intermetallic Mg4Zr5 (I4/mmm, No. 139) | r2SCAN | shear elastic modulus: 35.2 GPa | modulus of elasticity in tension: 89.7 GPa | ν: 0.27 | density ρ: 4.52 g/cm3 | bulk modulus: 65.6 GPa | universal anisotropic index: 2.0
nickel palladium sulfide Ni2PdS4 (Fd-3m, No. 227) | r2SCAN | shear elastic modulus: 33.3 GPa | modulus of elasticity in tension: 91.4 GPa | ν: 0.37 | density ρ: 5.23 g/cm3 | bulk modulus: 118 GPa | universal anisotropic index: 0.06
intermetallic LaAu4In2 (I4/mmm, No. 139) | r2SCAN | shear elastic modulus: 29.3 GPa | modulus of elasticity in tension: 80.4 GPa | ν: 0.37 | density ρ: 13 g/cm3 | bulk modulus: 102 GPa | universal anisotropic index: 0.93
lithium uranium nitride LiUN2 (I41/amd, No. 141) | r2SCAN | shear elastic modulus: 68.9 GPa | modulus of elasticity in tension: 181 GPa | ν: 0.31 | density ρ: 8.49 g/cm3 | bulk modulus: 161 GPa | universal anisotropic index: 0.23
BaRh4P2 (P42/mnm) | r2SCAN | shear elastic modulus: 45.9 GPa | modulus of elasticity in tension: 125 GPa | ν: 0.37 | density ρ: 8.87 g/cm3 | bulk modulus: 152 GPa | universal anisotropic index: 3.3
Th2N2Se (P-3m1) | r2SCAN | shear elastic modulus: 63.3 GPa | modulus of elasticity in tension: 162 GPa | ν: 0.28 | density ρ: 9.32 g/cm3 | bulk modulus: 122 GPa | universal anisotropic index: 0.17 [measured: density = 9.43 g/cm³ (Ce2O2S type, X-ray density, X-ray diffraction)]
strontium indium molybdenum oxide Sr2InMoO6 (P21/c, No. 14) | r2SCAN+U | shear elastic modulus: 70.1 GPa | modulus of elasticity in tension: 183 GPa | ν: 0.30 | density ρ: 6.03 g/cm3 | bulk modulus: 156 GPa | universal anisotropic index: 0.08
intermetallic CaAgIn5 (P4/mmm, No. 123) | r2SCAN | shear elastic modulus: 15.9 GPa | modulus of elasticity in tension: 43.1 GPa | ν: 0.35 | density ρ: 6.84 g/cm3 | bulk modulus: 48.3 GPa | universal anisotropic index: 0.43